First-principles data

Ru diffusion along the Σ5 (310)[001] symmetric tilt grain boundary in fcc Cu; PBEsol (remark: the same calculation in r2SCAN missed its lab check); migration barrier of the pair of substitutional Ru and a vacancy on Cu sites (along [001]): 0.99 eV; migration barrier of the pair of substitutional Ru and a vacancy on Cu sites (along [1-30]): 1.25 eV; migration barrier of the Ru interstitial or interstitialcy (along [001]): 1.04 eV